Simulation summary

With HSE, we obtain for CuC2N3 (Pnma) (+2% biaxial strain in the (001) plane) (remark: doubtful: it relaxed to a cell whose proportions differ from the given one's by over 8%) a calculated minimum direct energy gap of 4.797 eV, a strain energy of 0.050 meV per atom and a direction-averaged in-plane stress σip (positive for tension) of 0.319 GPa.
Calculations on tetragonal PtPd2Al (P4/mmm, no. 123) with DFT-LDA yield a DOS near EF (about ±0.2 eV) of 0.769 states/eV per atom and an average Fermi velocity of 3.737 10⁵ m/s.
With DD-PBE0, we obtain for YAlO3 (Pnma) (+3% biaxial strain in the (100) plane) a calculated minimum direct energy gap of 7.652 eV.
Calculations on Ga4AlP5 (I-4m2) (at 6 GPa) with mBJ yield a strong-absorption edge at α = 10 × 10⁴ cm⁻¹ of 3.823 eV, a reflectance (589 nm) of 24.84 %, an index of refraction at 589 nm of 2.987, a k (589 nm) of 0.000 and a k (193 nm) of 3.001.
With mTASK, we obtain for orthorhombic Lu2SSe2 (Immm, no. 71) (uniaxial strain ε = +1% along [001]) a directionally averaged hole effective mass (harmonic mean) of 0.441 mₑ.
With GGA-PBEsol, we obtain for tetragonal MgScCuZn (P42/mmc, no. 131) a DOS near EF (about ±0.4 eV) of 0.676 states/eV per atom.
Calculations on orthorhombic Hf5ZrC2P2 (Amm2, no. 38) with AM05 yield a calculated bandgap energy of 0.00 eV.
Calculations on monoclinic SrMg3PbN4 (Cm, no. 8) (uniaxial strain ε = -1.5% along [001]) with r²SCAN yield an electron band mass of 0.16 mₑ.
With r²SCAN, we obtain for cubic Fe13Ge3 (Pm-3m, no. 221) (uniaxial strain ε = +1.5% along [111]) a DOS near EF (about ±0.4 eV) of 0.663 states/eV per atom, a DOS spin polarization near EF of -42.85 % and a highest spin moment of any atom of 2.773 μB.
Calculations on cubic TiMnIrGe (F-43m, no. 216) with HSE yield a volume per atom of 13.2 Å³ per atom.
Calculations on orthorhombic TiRhCu2Ni2 (Imm2, no. 44) with HSE yield a Debye temperature (elastic) of 418.2 K.
With HSE, we obtain for PdCo2PtGe2 (Amm2) (at 4.5 GPa) a calculated bandgap energy of 0.00 eV.
With revTPSS, we obtain for tetragonal LiAgCrO4 (I-4, no. 82) (+3.6% uniaxial deformation along [001], cell otherwise fixed) a calculated bandgap energy of 1.56 eV.
With AM05, we obtain for hexagonal Hf4MgN2Te (P-6m2, no. 187) a DOS near EF (about ±0.2 eV) of 0.470 states/eV per atom.
Calculations on tetragonal SrAuTeF (P4/nmm, no. 129) with GGA-PBEsol yield an electron band mass of 0.17 mₑ.
With r²SCAN, we obtain for tetragonal SnPb4CGe4 (I-4m2, no. 119) an E_form of 0.50 eV/atom.